With r2SCAN+rVV10, we obtain for LaAlO3(110) [Pm-3m] (distorted by relaxation)/RuO2(100) [P4_2/mnm] (remark: this method missed its lab check) an out-of-plane static permittivity of the film's bulk crystal of 29.5 and a bulk ε_∞ of the film material along the surface normal of 4.48.